DFT results

Pd<sub>5</sub>SnSe<sub>2</sub> (I4/mmm) / r2SCAN / calculated band gap: 0.00 eV
La<sub>8</sub>As<sub>5</sub>S<sub>3</sub> (R-3m) / HSE06 / calculated band gap: 0.00 eV